Calculated properties

[r2SCAN+rVV10] LaH2(110)/Tb2O2Te(103) (remark: this method failed a lab check: work of separation): work of separation (WoS) = 0.92 J/m2
[r2SCAN+rVV10] MgCN2(01-12)/WSe2(0001): work of separation (WoS) = 0.33 J/m2, minimum atom–atom distance between film and substrate = 3.23 Å, interfacial dipole shift = 0.01 eV
[r2SCAN+rVV10] F-43m InP(110) on F-43m TiPtGe(110): work of separation (WoS) = 2.51 J/m2, minimum atom–atom distance between film and substrate = 2.48 Å, interfacial dipole shift = -0.18 eV
[r2SCAN+rVV10 with HSE06 band edges] Ti3B4(001)/GeSe(100) stack (remark: this method failed a lab check: a barrier's change between two metals on one substrate): φ_Bn = 0.21 eV, φ_Bp = 1.12 eV
[r2SCAN meta-GGA] a-La2Si2O7/GaN interface (remark: a learned potential made the glass): gate dielectric density = 4.480 g cm⁻³, insulator ε_∞ = 3.163
[r2SCAN+rVV10] CuGaSe2(110)/MgTe2(110): work of separation (WoS) = 0.49 J/m2, minimum atom–atom distance between film and substrate = 2.62 Å, interfacial dipole shift = 0.18 eV
[r2SCAN+rVV10] Pm-3m RuAl(110) on P21/c Ba2TiO4(10-1) (remark: this method failed a lab check: work of separation): work of separation (WoS) = 1.43 J/m2
[r2SCAN meta-GGA] a-Si0.7Ge0.3O2/GaN interface (remark: a learned potential made the glass): gate dielectric density = 2.598 g cm⁻³, insulator ε_∞ = 2.217
[r2SCAN+rVV10] HoMg(110)/PdCoO2(01-12): work of separation (WoS) = 3.64 J/m2, minimum atom–atom distance between film and substrate = 1.93 Å, work function of HoMg minus that of PdCoO2 = -1.23 eV
[HSE06+SOC] Ge/In0.0625Ga0.9375As0.6875P0.3125 heterostructure, coherently strained to (110)-oriented Ge (remark: this method failed a lab check: barrier for electrons): conduction-band edge of In0.0625Ga0.9375As0.6875P0.3125 above that of Ge = 0.061 eV
[r2SCAN+rVV10 with HSE06 band edges] Pt3Sn(111)/tetragonal zirconia-structured ZrO2(101) stack: φ_Bn = 2.19 eV
[r2SCAN+rVV10 with HSE06 band edges] 2D heterostructure WSTe/WSe2: conduction-band edge of WSTe above that of WSe2 = 0.498 eV
[r2SCAN+rVV10 with HSE06 band edges] CuPd(110)/LaAlO3(10−14) stack: φ_Bn = 1.91 eV
[r2SCAN+rVV10 with HSE06 band edges] Y2BiO2(101)/KAuO2(011) stack (remark: this method failed a lab check: a barrier's change between two metals on one substrate): φ_Bn = 0.48 eV, φ_Bp = 2.42 eV
[r2SCAN with HSE06 band edges] 6H-SiC(000-1) contacted by MgIr2 (remark: this method failed its lab check): φ_Bn = 0.81 eV, φ_Bp = 2.10 eV
[r2SCAN+rVV10 with HSE06 band edges] film of YSF(0001) on hexagonal MoTe2(0001): valence-band edge of YSF above that of MoTe2 = -1.41 eV, conduction-band edge of YSF above that of MoTe2 = 0.92 eV
[HSE06+SOC] SiGe (37.5% Ge)/GeSn (3.125% Sn) heterostructure, coherently strained to (001)-oriented Ge: conduction-band edge of Ge0.96875Sn0.03125 above that of Si0.625Ge0.375 = 0.426 eV, valence-band edge of Si0.625Ge0.375 above that of Ge0.96875Sn0.03125 = -0.414 eV, theoretical bandgap of Si0.625Ge0.375 = 0.602 eV, theoretical bandgap of Ge0.96875Sn0.03125 = 0.614 eV
[r2SCAN+rVV10] Co(0001)/Pt2Si(101) stack: interfacial cleavage energy = 3.21 J/m2, work of adhesion W_ad (at most 2γ_metal) = 3.21 J/m2, wetting angle θ = 75 deg, interfacial separation = 2.09 Å
[r2SCAN meta-GGA] Au on GaAs(110): specific interface energy γ_i = 0.66 J/m2
[r2SCAN+rVV10 with HSE06 band edges] film of ZrSiO4(110) on CoO(100): valence-band edge of ZrSiO4 above that of CoO = -3.20 eV, conduction-band edge of ZrSiO4 above that of CoO = -0.32 eV
[HSE06 hybrid DFT] Nb in place of Ti at the interface of TiSi(111) on Si(001), 1.12×10¹⁴ per cm² (remark: an idealized interface; the same calculation in r2SCAN failed its lab check): barrier height for electrons (Φ_B,n) = 0.49 eV, barrier height for hole injection from the contact = 0.66 eV
[r2SCAN+rVV10 with HSE06 band edges] film of CdTe(100) on ZnSb2O6(100): valence-band edge of CdTe above that of ZnSb2O6 = 2.44 eV, conduction-band edge of CdTe above that of ZnSb2O6 = 0.92 eV
[r2SCAN meta-GGA] crystalline NbAlC2/a-HfO2 gate stack (remark: a learned potential made the glass): Φ_m of the separated electrode = 4.321 eV, unrelaxed interfacial separation energy per unit area = 2.833 J/m2
[r2SCAN meta-GGA] crystalline NbScC2/a-HfSiO4 gate stack, with 4.5 interfacial O atoms per nm² (remark: a learned potential made the glass): Φ_m of the separated electrode = 4.610 eV